Q: What does r2SCAN on HSE06 geometries give for the In–S complex (In(Hf)–S(O)) in m-hafnium oxide (charge 0, spin 1/2, on the O site with 3 Hf at a mean 2.08 Å, about C1 symmetry, nucleus: O with 4 Hf at 2.15 to 2.24 Å, 2.85 Å from the atom with the most spin) (remark: this charge is never the stable one; in a test radical the isotropic part was over 25% off the all-electron value)?
A: The isotropic ¹⁷O hyperfine coupling a is -14.5 MHz and the axial ¹⁷O hyperfine coupling b (A∥ = a + 2b) is -6.65 MHz.

Task: estimate the r2SCAN on HSE06 geometries result for the Y–Zr complex (Y(Al)–Zr(Al)) in corundum (alumina) (charge 0, spin 1/2, about C3 symmetry, nucleus: O with 2 Al at 1.83 to 1.84 Å, 1 Zr at 2.16 Å and 1 Y at 2.28 Å, 2.16 Å from the atom with the most spin, mean of 3 alike) (remark: in a test radical the isotropic part was over 25% off the all-electron value).
Answer: isotropic ¹⁷O hyperfine coupling a -8.39 MHz and axial ¹⁷O hyperfine coupling b (A∥ = a + 2b) -4.14 MHz

Task: estimate the DD-PBE0 on HSE06 geometries result for a Pt dopant on a Ti site (Pt(Ti)) in rutile titanium dioxide [P4_2/mnm] (charge -1, spin 1/2, about D2h symmetry, nucleus: O with 2 Ti at 1.87 to 1.88 Å and 1 Pt at 2.08 Å, 2.08 Å from the atom with the most spin, mean of 2 alike).
Answer: isotropic ¹⁷O hyperfine coupling a -78.7 MHz, axial ¹⁷O hyperfine coupling b (A∥ = a + 2b) -2.54 MHz, quadrupole coupling eQVzz/h of ¹⁷O -4.96 MHz and net spin on the atom (in its Voronoi cell) 0.040 electrons

Task: estimate the PBEsol on HSE06 geometries result for the Hf–O complex (Hf(Si)–O(i)) in quartz (silica) [P3_221] (charge +2, spin 1, about C1 symmetry, nucleus: O with 2 Si at 1.57 to 1.64 Å, 3.14 Å from the atom with the most spin).
Answer: isotropic ¹⁷O hyperfine coupling a -3.21 MHz, axial ¹⁷O hyperfine coupling b (A∥ = a + 2b) -1.31 MHz, quadrupole coupling eQVzz/h of ¹⁷O -5.02 MHz and net spin on the atom (in its Voronoi cell) 0.013 electrons

Task: estimate the HSE result for the B–vacancy complex (B(Si)–V(O)) in hafnon (hafnium silicate) (charge +2, spin 1/2, about Cs symmetry, nucleus: O with 1 B at 1.41 Å and 1 Hf at 2.25 Å, with the most spin).
Answer: isotropic ¹⁷O hyperfine coupling a -56.1 MHz, axial ¹⁷O hyperfine coupling b (A∥ = a + 2b) -119 MHz, quadrupole coupling eQVzz/h of ¹⁷O -10.4 MHz, field-gradient asymmetry η 0.53, net spin on the atom (in its Voronoi cell) 0.751 electrons and net s spin on the atom (in its PAW sphere) 0.012 electrons

Q: What does HSE give for the Al–N complex (Al(Hf)–N(O)) in HZO [Pc] (polar orthorhombic phase, Hf and Zr in alternate (001) planes, charge -1, spin 1/2, on the O site with 2 Hf and 1 Zr at a mean 2.11 Å, about C1 symmetry, nucleus: O with 1 Al at 1.99 Å, 1 Hf at 2.01 Å and 1 Zr at 2.14 Å, 2.64 Å from the atom with the most spin) (remark: this charge is never the stable one)?
A: The isotropic ¹⁷O hyperfine coupling a is -7.96 MHz, the axial ¹⁷O hyperfine coupling b (A∥ = a + 2b) is -4.21 MHz, the net spin on the atom (in its Voronoi cell) is 0.023 electrons, the net s spin on the atom (in its PAW sphere) is 0.001 electrons and the net p spin on the atom (in its PAW sphere) is 0.019 electrons.

Q: What does PBEsol on HSE06 geometries give for the F–vacancy complex (F(O)–V(Mg)) in magnesium oxide [Fm-3m] (charge +2, spin 3/2, about C2v symmetry, nucleus: O with 5 Mg at 2.06 to 2.08 Å, 3.01 Å from the atom with the most spin, mean of 2 alike) (remark: HSE06, which gave the structure, may spread the hole too far)?
A: The isotropic ¹⁷O hyperfine coupling a is -4.18 MHz, the axial ¹⁷O hyperfine coupling b (A∥ = a + 2b) is -7.45 MHz, the quadrupole coupling eQVzz/h of ¹⁷O is -1.84 MHz and the net spin on the atom (in its Voronoi cell) is 0.223 electrons.

Task: estimate the DD-PBE0 on HSE06 geometries result for a Cr dopant on a Zr site (Cr(Zr)) in monoclinic zirconia (charge -2, spin 2, about C1 symmetry, nucleus: O with 3 Zr at 2.06 to 2.18 Å, 2.8 Å from the atom with the most spin).
Answer: isotropic ¹⁷O hyperfine coupling a -3.75 MHz, axial ¹⁷O hyperfine coupling b (A∥ = a + 2b) -0.85 MHz, quadrupole coupling eQVzz/h of ¹⁷O 0.79 MHz and net spin on the atom (in its Voronoi cell) 0.024 electrons